We ran optB88-vdW on a 2D sheet of AgP2VS6 (No. 13) (2-layer slab) (remark: not the ground state) and found that its N(E) within ~0.2 eV of EF is 0.248 states/eV per atom, its spin polarization near EF is 97.50 % and its highest spin moment of any atom is 1.838 μB.